the aqueous cleavage of the Si-Cl bond of Si(SiH3)3-Cl (a cluster model of silicon after a halogen's etch) by HO2⁻ (keeping its O-O bond) (extra explicit waters: 3, etchant: 1 M, mechanism: associative) was studied in ωB97M-V/C-PCM//B3LYP-D4 (remark: this method missed its lab check; no saddle was found, so a constrained structure stands in for it), where its relative Gibbs energy of TS1 (Si-O formation, 25 °C, separated reactants taken as zero) equals 20.5 kJ/mol. HF2⁻ attack, with NH4⁺ present, on the B-O bond of the BSG cluster BF2-OSi(OH)3 in water (1 M pre-complexed etchant, +3 explicit H2O, associative route) was studied in ωB97M-V/C-PCM//B3LYP-D4 (remark: this method missed its lab check; no saddle was found, so a constrained structure stands in for it), where its Gibbs free energy of the first transition state (B-F bond formation and H transfer) relative to the separated reactants at 25 °C equals 9.2 kJ/mol and its ΔG(TS3, B–O cleavage) vs. separated reactants at 25 °C equals 59.1 kJ/mol. Within ωB97M-V/SMD//B3LYP-D4, aqueous cleavage of the Si-O bond in Si(OH)3-OH by H2O with help from H2SO4 (1 M pre-complexed etchant, +3 explicit H2O, associative route) (remark: this method missed its lab check; in ωB97M-V/SMD it lies below a neighboring minimum, so is no barrier from that side) is found to have a Gibbs free energy of the first transition state (Si-O bond formation and H transfer) relative to the separated reactants at 25 °C of 51.1 kJ/mol and a ΔG‡(TS2, H transfer) measured from the separated reactants at 25 °C of 52.9 kJ/mol. Within PBE0-D3(BJ)/SMD//B3LYP-D4, aqueous hydrolysis of the Si–P bond in the SiF3–PH2 cluster model of P-doped Si (in neat water with 3 additional explicit waters, associative route) (remark: this method missed its lab check; no saddle was found, so a constrained structure stands in for it) is found to have a relative Gibbs energy of TS1 (Si-O formation, 25 °C, separated reactants taken as zero) of 26.6 kJ/mol and a ΔG(TS4) vs. separated reactants (Si-O formation, 25 °C) of 16.1 kJ/mol.